Simulation summary

rutile SnO2 [P42/mnm], F_O–V_Sn pair, charge -2, spin 1/2, about C1 symmetry, nucleus: Sn with 6 O at 2.03 to 2.07 Å, 3.95 Å from the atom with the most spin | r2SCAN on HSE06 geometries (remark: the isotropic part lacks core polarization) | isotropic ¹¹⁹Sn hyperfine coupling a: 31.8 MHz | axial ¹¹⁹Sn hyperfine coupling b (A∥ = a + 2b): -0.36 MHz